[DFT (PBE)] RbNaGd2O4 in Cmcm, orthorhombic: density = 6.02 g/cm^3, cohesive energy = 5.26 eV per atom